DFT results

crystal; space group; system; functional; calculated minimum direct energy gap [eV]
In2GaTeSe2; Cm; -3% uniaxial strain along [100]; N12; 0.587